PBEsol+SOC gives tetragonal YAu3P (yttrium gold phosphide) (P4mm) a density of electronic states g(E) within roughly 0.2 eV on either side of the Fermi level of 0.366 states/eV per atom.